Within hybrid DFT (HSE06), vanadium (V, which isn't a vacancy) on Ge's site in diamond-cubic Ge (Fd-3m) (at the measured lattice, charge -1, spin 1, about Td symmetry) is found to have a net spin on all the Ge atoms of -0.30 electrons and a net spin on all the V atoms of 2.30 electrons.

The Mg-Ge pair (Mg_Si–Ge_Si) in alpha-quartz O2Si (charge -1, spin 1/2, about C1 symmetry) was studied in r²SCAN on HSE06 geometries (remark: HSE06, which gave the structure, may spread the hole too far), where its net spin on all the Ge atoms equals -0.01 electrons, its net spin on all the Mg atoms equals -0.01 electrons, its net spin on all the O atoms equals 1.02 electrons and its net spin on all the Si atoms equals 0.00 electrons.

The Si-Ge pair (Si_La–Ge_La) in hexagonal La2O3 (P-3m1) (charge -1, spin 1/2, about C1 symmetry) was studied in PBEsol on HSE06 geometries (remark: this charge is never the stable one), where its net spin on all the Ge atoms equals 0.46 electrons, its net spin on all the La atoms equals 0.22 electrons, its net spin on all the O atoms equals 0.32 electrons and its net spin on all the Si atoms equals 0.00 electrons.

Within DD-PBE0 on HSE06 geometries, the vacancy-N pair (v_O–N_O) in rutile GeO2 (charge 0, spin 1/2, about C2v symmetry) (remark: this charge is never the stable one) is found to have a net spin on all the Ge atoms of 0.55 electrons, a net spin on all the N atoms of 0.07 electrons and a net spin on all the O atoms of 0.37 electrons.